First-principles data

TiP-type hafnium monophosphide, r2SCAN structure by PBEsol + Boltzmann transport with a constant mean free path (remark: the same calculation in r2SCAN missed its lab check) => weak-field ordinary Hall coefficient at 295 K with the magnetic field along the a axis -12.0 ×10⁻¹⁰ m³/C, low-field ordinary RH (295 K, H ∥ c) -7.27 ×10⁻¹⁰ m³/C, ordinary Hall effect (OHE) coefficient averaged over orientations at 295 K (weak field, negative for electrons) -10.4 ×10⁻¹⁰ m³/C
β-trisilicon tetranitride, arsenic replacing silicon, net spin 0 μB at charge +1 and 1 μB at charge 0 by DFT (r2SCAN) (remark: one charge is never the lowest (negative U)) => offset ΔQ of the potential energy curve minima for charge states +1 and 0 2.03 amu^½ Å, maximum atomic displacement between charge states +1 and 0 0.23 angstrom
periclase (magnesium monoxide), hydrogen interstitial, in its lowest form at each charge by DFT (r2SCAN) (remark: not checked against measurements) => transition level ε(+1/-1) measured from the VBM 4.02 eV, pressure dependence of the (+1/-1) level above EV, d(ET − EV)/dP 19 meV/GPa, pressure coefficient of EC − ε(+1/-1) 42 meV/GPa
4H-SiC(000-1) with all other sites capped by H, reaction SiH2(g) + CH3* → CH2(SiH3)* (insertion in a surface bond) at a surface C atom, a neighbouring C bears H, 0.98 nm² cell by r²SCAN+rVV10 => zero-point energy correction to the activation energy from the adsorbed state -0.06 eV
silicon (100)-(2×1) with a single fluorine on each dimer atom, etch step (*Si)2(*SiF)GeF + HF(g) → (*Si)2GeF2 + *SiHF (HF breaking the Ge-Si dimer bond; Ge in place of the reacting Si atom), 1.18 nm² cell by transition-state theory on ωB97M-V//r²SCAN+rVV10 (remark: r2SCAN+rVV10 missed its lab check on barriers) => lg(r/s⁻¹) per free surface site at 25 °C, starting from the gas at a pressure of 1 Torr -19.1, lg(r/s⁻¹) per free surface site at 250 °C, starting from the gas at a pressure of 1 Torr -9.6, lg(r/s⁻¹) per free surface site at 600 °C, starting from the gas at a pressure of 1 Torr -4.4, log10 of the rate coefficient in s⁻¹ for crossing the activation barrier from the adsorbed state, 25 °C -15.9, log10 of the rate coefficient in s⁻¹ for crossing the activation barrier from the adsorbed state, 250 °C -3.5, log10 of the rate coefficient in s⁻¹ for crossing the activation barrier from the adsorbed state, 600 °C 3.1
bilayer of GaSe-type In2SSe (Se-In-In-S from the bottom) on InSe in AbbA BaaB stacking, sites lettered from the bottom, anions in capitals, strained to a common lattice by rev-vdW-DF2 with spin-orbit coupling (remark: not checked against measurements) => vacuum-aligned VBM (upper-side vacuum as zero, at 0.19 of the Γ-to-K path) -6.116 eV, fraction of the VBM probability density in layer 1 from the bottom 48 %, fraction of the VBM probability density in layer 2 from the bottom 52 %, energy of the conduction band bottom at the zone centre with the top-side vacuum level set to zero -5.116 eV, layer 1 character of the conduction-band minimum (bottom layer = 1) 41 %, layer 2 character of the conduction-band minimum (bottom layer = 1) 59 %
OH-terminated amorphous SiO2 (4.1 OH nm⁻²), tetrakis(ethylmethylamido)hafnium adsorbed on a full inhibitor layer of (dimethylamino)trimethylsilane (bound by SiMe3(NMe2) + H* → SiC3H9* + C2H7N; 2.8 per nm²), less one molecule per cell,, 1.45 nm² cell by r²SCAN+rVV10 (remark: not checked against measurements; one patch of a glass that a learned potential made; the slab has a lower form) => molecular E_ads, negative for exothermic adsorption -0.82 eV
H at the (10-11)[1-210] symmetric tilt grain boundary in hcp Ru, interstitial, 2.53 solute atoms per nm² by LAK + Landauer transport (remark: the same calculation in r2SCAN missed its lab check on pure metals' clean boundaries) => added area-specific resistance vs. the undoped boundary 0.019 fΩ m², AR 0.306 fΩ m², mean electron reflection probability 33.3 %, area-normalised Landauer conductance, G/A 1.087 ×10¹⁵ S/m²